First-principles data

OH-terminated a-SiO₂, 4.1 OH/nm², etch step (*O)3SiF + HF(g) + H2O(g) → (*O)2SiF2 + *OH + H2O(g) (HF breaking the Si-O back bond, with H2O as the proton's relay), 1.45 nm² cell, Si site starting with one 1.58 Å bond to F and 1.60, 1.61 and 1.63 Å bonds to O | r2SCAN+rVV10 (remark: one patch of a glass that a learned potential made; one site of one small amorphous model; the reference surface relaxed to a lower form; the surface is metastable, as it has a lower form) | d(Si–F) of the new bond in the product 1.58 angstrom | d(O–H) of the new bond in the product 0.97 angstrom
a-InGaZnO₄ model prepared by cooling at 3 K/ps, O atom (bonded to 1 In, 1 Ga and 2 Zn; to 1 In, 1 Ga and 1 Zn without the defect; 3.80 Å from the defect) at an O vacancy (charge 0; the missing O was bonded to 1 In and 2 Ga; nearest metals Ga at 1.7 Å, In at 1.9 Å, Ga at 2.4 Å, In at 3.3 Å and Ga at 3.4 Å) | DFT-r2SCAN (remark: not checked against measurements; a learned potential made the glass; with the core hole its sign may differ) | initial-state ΔBE(O 1s) vs. the O mean in the defect-free film 0.03 eV | initial-state ΔBE(O 1s) vs. the same atom without the defect 0.05 eV